First-principles data

Compound	Symmetry	Theory	Conduction-band-edge exchange splitting ΔEex [eV]
Cr2F7	Imma, #74	r2SCAN	0.00
Co2TeO3Cl2	P21/m, #11	r2SCAN+rVV10	0.00
cesium chromium triiodide	Pbcn, #60	r2SCAN+rVV10	0.00
CsFeCrO4	P63	r2SCAN	1.93
Cs2CoMnF6	Fm-3m	r2SCAN+rVV10	2.02
MoFeF6	R-3, #148	r2SCAN+rVV10	2.20